{"compound": "indium antimonide-I", "system": "phosphorus in an interstitial position", "method": "HSE06 + a hydrogenic model with r²SCAN's band mass", "remark": "an unsure finite-size correction; a lower state may be missing; spin-orbit coupling matters here, and is left out; this method missed its lab check", "(+/0) donor level above the valence band [eV]": 0.36, "(+/0) donor level below the conduction band [eV]": 0.00}